Crystal, Space group, Case, Method, Remark, Result
cubic ZrC (zirconium carbide), Fm-3m, "ruthenium impurity atoms dissolved, Δμi ≤ 0 and vacancy E_f ≥ 0 as the only bounds on the rich limits, no limits from other compounds", PBEsol on r2SCAN geometries, the same calculation in r2SCAN missed its lab check, "equilibrium activation energy for diffusion by the C vacancy mechanism, relative to its most stable site (Zr-rich limit) 3.69 eV; equilibrium Ea for C-vacancy-assisted diffusion from the ground-state site, C-rich 6.59 eV"
hexagonal MoC (molybdenum monocarbide), P-6m2, "ruthenium impurity atoms dissolved, Δμi ≤ 0 and vacancy E_f ≥ 0 as the only bounds on the rich limits, no limits from other compounds", RPBE on r2SCAN geometries, the same calculation in r2SCAN missed its lab check; may not be converged with the cell's size; this route is in doubt, "equilibrium activation energy for diffusion by the C vacancy mechanism, relative to its most stable site (Mo-rich limit) 8.40 eV; equilibrium Ea for C-vacancy-assisted diffusion from the ground-state site, C-rich 9.51 eV"
cubic TiC (titanium carbide), Fm-3m, "gold impurity atoms dissolved, Δμi ≤ 0 and vacancy E_f ≥ 0 as the only bounds on the rich limits, no limits from other compounds", RPBE on r2SCAN geometries, the same calculation in r2SCAN missed its lab check, "equilibrium activation energy for diffusion by the C vacancy mechanism, relative to its most stable site (Ti-rich limit) 2.76 eV; equilibrium Ea for C-vacancy-assisted diffusion from the ground-state site, C-rich 3.26 eV"
hexagonal WC (tungsten carbide), P-6m2, "ruthenium impurity atoms dissolved, Δμi ≤ 0 and vacancy E_f ≥ 0 as the only bounds on the rich limits, no limits from other compounds", RPBE on r2SCAN geometries, the same calculation in r2SCAN missed its lab check; this route is in doubt, "equilibrium activation energy for diffusion by the C vacancy mechanism, relative to its most stable site (W-rich limit) 10.24 eV; equilibrium Ea for C-vacancy-assisted diffusion from the ground-state site, C-rich 11.45 eV"
cubic TaC (tantalum carbide), Fm-3m, "zinc impurity atoms dissolved, Δμi ≤ 0 and vacancy E_f ≥ 0 as the only bounds on the rich limits, no limits from other compounds", RPBE on r2SCAN geometries, the same calculation in r2SCAN missed its lab check, "equilibrium activation energy for diffusion by the C vacancy mechanism, relative to its most stable site (Ta-rich limit) 4.03 eV; equilibrium Ea for C-vacancy-assisted diffusion from the ground-state site, C-rich 5.28 eV"